First-principles data

- monoclinic MnFe3Ni2 (C2/m): r²SCAN density of electronic states g(E) within roughly 0.4 eV on either side of the Fermi level 0.782 states/eV per atom, spin polarisation in the vicinity of the Fermi level -50.67 %, maximum site-projected spin moment 3.117 μB